{"formula": "yttrium oxide (Y₄O₃)", "sg": "No. 139", "xc": "DFT-LDA", "remark": "doubtful: it includes the strain energy of another functional's geometry", "formation energy per atom [eV atom⁻¹]": -2.77}
{"formula": "LaAu2CdGa2", "sg": "P-3m1", "xc": "r²SCAN", "lattice parameter a [Å]": 4.472, "lattice parameter c [Å]": 7.317, "density [g/cm3]": 10.28, "average nearest-neighbor distance [Å]": 2.766, "minimum first-shell coordination distance d_min of La [Å]": 3.274, "longest La–X distance (X = first-shell neighbor) [Å]": 3.659}
{"formula": "mercury zinc selenide (Hg₃Zn₂Se₅)", "sg": "No. 8", "case": "+1% axial strain in the [100] direction", "xc": "r²SCAN", "longest Hg–X distance (X = first-shell neighbor) [Å]": 2.683, "strain averaged over the two transverse directions [%]": -0.307}
{"formula": "C6H16O14", "sg": "P-1", "case": "at 4 GPa", "xc": "r²SCAN", "reciprocal of the direction-averaged inverse hole effective mass [m0]": 1.724}
{"formula": "Cu₃AsS₃Se", "sg": "No. 39", "xc": "PET-OMat-S (machine-learned potential)", "B_0 [GPa]": 71}
{"formula": "CsNa₂AsSe₄", "sg": "No. 121", "xc": "PET-OMat-S (machine-learned potential)", "formation energy per atom [eV atom⁻¹]": -0.75}
{"formula": "C₂₄H₁₈NPS", "sg": "No. 2", "xc": "HSE06+D3(BJ)", "calculated minimum direct energy gap [eV]": 3.728, "reciprocal of the direction-averaged inverse hole effective mass [m0]": 4.442}
{"formula": "vanadium sulfide (VS₂)", "sg": "No. 160", "case": "at the lattice parameters of TaS₂", "xc": "r2SCAN+D3(BJ)", "net spin moment [μB/atom]": 0.33}
{"formula": "Sn₈S₃Se₄Te", "sg": "No. 123", "xc": "GGA-PBEsol", "V/N [Å³ per atom]": 25.9}
{"formula": "4H-SiC", "sg": "No. 186", "xc": "r²SCAN", "Debye characteristic temperature from elastic data [K]": 1194, "measured": "Debye temperature = 1300 K (4H, 300 K)"}
{"formula": "CsRbCdNiF₆", "sg": "No. 216", "case": "ferromagnetic configuration", "xc": "DFT-LDA", "net spin moment [μB/atom]": 0.20}
{"formula": "indium scandium aluminum nitride (In₂Sc₃AlN₆)", "sg": "No. 6", "xc": "MACE-MPA-0+D3(BJ) (machine-learned potential)", "remark": "without LO-TO splitting", "highest Γ-point phonon frequency [cm^-1]": 607}
{"formula": "lithium gallium chloride (LiGaCl₄)", "sg": "No. 82", "case": "pressure: 2 GPa", "xc": "DD-RSH-CAM", "calculated band gap E_g [eV]": 8.22}
{"formula": "TiTa2C", "sg": "Cmmm", "case": "on the lattice of ZrTa2C", "xc": "GGA-PBEsol", "near-Fermi-level density of states (DOS, window half-width ≈ 0.2 eV) [states/eV per atom]": 0.656, "average band velocity magnitude at E_F [10⁵ m/s]": 2.975}
{"formula": "Al₄N₂AsSb", "sg": "No. 115", "xc": "GGA-PBEsol", "calculated band gap E_g [eV]": 0.00}
{"formula": "indium palladium bismuth antimonide (InPd₄BiSb₂)", "sg": "No. 1", "xc": "r²SCAN", "V/N [Å³ per atom]": 20.9}
{"formula": "IrCr₂SbO₈", "sg": "No. 65", "case": "-1.5% axial strain in the [001] direction", "xc": "GGA-PBEsol", "V/N [Å³ per atom]": 10.3}
{"formula": "cadmium aluminum oxide (CdAl₂O₄)", "sg": "No. 74", "case": "+4.5% biaxial strain parallel to (001)", "xc": "GGA-PBEsol", "calculated band gap E_g [eV]": 1.66}
{"formula": "Al₆Sb₅As", "sg": "No. 8", "xc": "r²SCAN", "V/N [Å³ per atom]": 28.3}
{"formula": "AuGa2Sb3As6", "sg": "P3m1", "xc": "rev-vdW-DF2", "formation energy per atom [eV atom⁻¹]": 0.08}
{"formula": "CaGaAsO", "sg": "No. 186", "case": "shear strain of +1.5% between the [0001] and [1-100] directions", "xc": "r2SCAN+D4", "calculated minimum direct energy gap [eV]": 2.260}
{"formula": "CsNaInBi", "sg": "R3m", "xc": "PET-OMat-S (machine-learned potential)", "B_0 [GPa]": 11}
{"formula": "barium lanthanum palladium phosphide (BaLaPd₂P₂)", "sg": "No. 164", "case": "under biaxial strain of -3.6% in the (0001) plane, other dimensions fixed", "xc": "r²SCAN", "near-Fermi-level density of states (DOS, window half-width ≈ 0.2 eV) [states/eV per atom]": 0.246, "E(ε) − E(0) [meV/atom]": 50.16, "direction-averaged in-plane stress σ_ip (positive for tension) [GPa]": -10.52}
{"formula": "MoReS4", "sg": "P-6m2", "case": "at 0.5 GPa", "xc": "r2SCAN+rVV10", "volume change [%]": -1.148}
{"formula": "zircon-type YVO₄", "case": "under biaxial strain of +2% in the (100) plane, other dimensions fixed", "xc": "GGA-PBEsol", "reciprocal of the direction-averaged inverse hole effective mass [m0]": 4.311, "direction-averaged in-plane stress σ_ip (positive for tension) [GPa]": 6.511}
{"formula": "TiNbAs", "sg": "P4/nmm", "xc": "GGA-PBEsol", "V/N [Å³ per atom]": 16.0}
{"formula": "cobalt palladium selenide (Co₂PdSe₄)", "sg": "No. 2", "case": "P-1 ordering", "xc": "MACE-MPA-0 (machine-learned potential)", "polycrystalline transverse sound velocity [km s⁻¹]": 1.894, "Debye characteristic temperature from elastic data [K]": 241.3}
{"formula": "Co-Au-Sn compound Co₃AuSn₂", "sg": "No. 164", "case": "ferromagnetic configuration", "xc": "r²SCAN", "near-Fermi-level density of states (DOS, window half-width ≈ 0.4 eV) [states/eV per atom]": 0.537, "spin polarization P close to the Fermi level [%]": -36.20, "highest spin magnetic moment among all atomic sites [μB]": 1.234}
{"formula": "C₂H₅NO₂", "sg": "No. 1", "case": "pressure: 4 GPa", "xc": "DSH", "calculated minimum direct energy gap [eV]": 9.365}
{"formula": "lanthanum cobalt platinum germanide (La₂CoPt₃Ge₄)", "sg": "No. 115", "case": "antiferromagnetic order between adjacent (110) planes", "xc": "GGA-PBEsol", "near-Fermi-level density of states (DOS, window half-width ≈ 0.4 eV) [states/eV per atom]": 0.561, "highest spin magnetic moment among all atomic sites [μB]": 1.036, "ΔE vs. the FM-initialized calculation [meV per Co atom]": 21.09}
{"formula": "Al2BiSbO8", "sg": "Immm", "xc": "GGA-PBEsol", "V/N [Å³ per atom]": 10.8}
{"formula": "scandium silver selenide (ScAgSe₂)", "sg": "No. 156", "xc": "MACE-MPA-0 (machine-learned potential)", "B_0 [GPa]": 56}